Simulation summary

Task: estimate the DFT-r2SCAN result for Ta5N3 in P63/mmc.
Answer: enthalpy of formation -0.91 eV atom⁻¹

Q: What does DFT-r2SCAN give for ZrCoPd₂ in Pc?
A: The enthalpy of formation is -0.55 eV atom⁻¹.

Q: What does DFT-r2SCAN give for Mg₅Sn(CN₂)₆ in P3̄m1?
A: The enthalpy of formation is -0.55 eV atom⁻¹.

Task: estimate the DFT-r2SCAN result for Sr₃V₂MoGe₃ in Pmma.
Answer: enthalpy of formation -0.46 eV atom⁻¹

Q: What does DFT-r2SCAN give for BaZn₄O₅ in Cmc2₁?
A: The enthalpy of formation is -1.83 eV atom⁻¹.

Task: estimate the DFT-r2SCAN result for MgAl3GeN5 in R3m.
Answer: enthalpy of formation -1.06 eV atom⁻¹

Q: What does DFT-r2SCAN give for tungsten mononitride in P6₃/mmc?
A: The enthalpy of formation is 0.09 eV atom⁻¹.
In the lab, WN (δ, WC-type, P-6m2) shows a formation enthalpy of -24.5 kJ/mol, or -0.127 eV/atom (298 K).

Task: estimate the r2SCAN+rVV10 result for MoMnSb₂ in P3̄m1.
Answer: enthalpy of formation 0.02 eV atom⁻¹

Q: What does DFT-r2SCAN give for Zn₃Mo₂N₄ in P6₃mc?
A: The enthalpy of formation is -0.35 eV atom⁻¹.

Task: estimate the DFT-r2SCAN result for LaMgNiN3 in I4mm.
Answer: enthalpy of formation -0.64 eV atom⁻¹

Q: What does DFT-r2SCAN give for V4Fe3Si in Fmm2?
A: The enthalpy of formation is 0.09 eV atom⁻¹.

Task: estimate the DFT-r2SCAN result for SrCaHf2O6 in Cmcm.
Answer: enthalpy of formation -3.64 eV atom⁻¹

Q: What does r2SCAN+rVV10 give for Au2Sn2O3 in Pmn21?
A: The enthalpy of formation is -1.23 eV atom⁻¹.

Task: estimate the r2SCAN+rVV10 result for InHfSbS₅ in P2₁/m.
Answer: enthalpy of formation -1.01 eV atom⁻¹

Q: What does DFT-r2SCAN give for Al₄SiC₂ in P6₃/mmc?
A: The enthalpy of formation is 0.00 eV atom⁻¹.

Q: What does DFT-r2SCAN give for ordered Ba₀.₆Ca₀.₄O in C2/m?
A: The enthalpy of formation is -2.90 eV atom⁻¹.